Computed values

Crystal  Space group  Theory  Remark  ΔE_mix vs. Fm-3m Li and Fm-3m Ag [meV/atom]
Ag3Li  Pm-3m  PBEsol  doubtful: the cell and its end members may not have kept one structure  -130.3